Computed values

According to DFT (LDA), the neutral point defect V_Ti in trigonal ordered Zr₀.₅Ti₀.₅S₂ in P3̄m1, #164 (supercell of 24 atoms) (remark: doubtful: the moment doesn't fit the electron count, so bands are partly filled on this k-mesh) has a theoretical gap between filled and empty levels of 0.000 eV. At the HSE06@PBE level, the point defect N_O (3-fold site) in rhombohedral ordered In₀.₅Ga₀.₅AlO₃ in R3, #146 (8.33% N-doped) shows a theoretical gap between filled and empty levels of 2.275 eV, a net spin moment of the cell of 1 μB and a largest spin moment on one atom of 0.267 μB. According to SCAN, the point defect Bi_Se in orthorhombic ordered SnS₁.₅Se₀.₅ in Ima2, #46 (1 out of 4) has a theoretical gap between filled and empty levels of 0.000 eV. According to HSE03, the point defect As_S in hexagonal TlGaSSe in P6̄m2, #187 (1 out of 8) (remark: doubtful: the step to a band edge, which was taken from another method's bands, may not hold here) has a theoretical gap between filled and empty levels of 0.000 eV. According to DFT (LDA), the point defect Cl_S (site 1 of 4) in trigonal ordered W₀.₅Mo₀.₅S₂ in P3̄m1, #164 (12.5% Cl-doped) has a theoretical gap between filled and empty levels of 0.000 eV. At the DFT-PBE level, a nanosheet of GeBi₂S₂Te₂ shows a theoretical gap between filled and empty levels of 0.152 eV. According to DFT-PBE, the neutral point defect V_S in pyrite FeS₂ in Pa3̄, #205 (supercell of 24 atoms) has a theoretical gap between filled and empty levels of 0.163 eV. At the DFT (LDA) level, the point defect Bi_Se in trigonal ZrSSe in P3m1, #156 (1 out of 9) shows a theoretical gap between filled and empty levels of 0.000 eV. According to WC, the point defect Cl_Se (site 3 of 6) in monoclinic HgZn₅Se₆ in Pm, #6 (16.7% Cl-doped) has a theoretical gap between filled and empty levels of 0.000 eV. According to PBE+D3(BJ), the point defect P_Se (site 4 of 5) in triclinic ordered ZrSnS₁.₅Se₂.₅ in P1, #1 (1 out of 10) has a theoretical gap between filled and empty levels of 0.000 eV. At the DFT (LDA) level, the point defect Te_Sb in wurtzite InSb (5.56% Te-doped) shows a theoretical gap between filled and empty levels of 0.000 eV. At the DFT-PBE level, a neutral In-on-As antisite in zinc-blende InAs in F-43m (32-atom cell) shows a theoretical gap between filled and empty levels of 0.000 eV.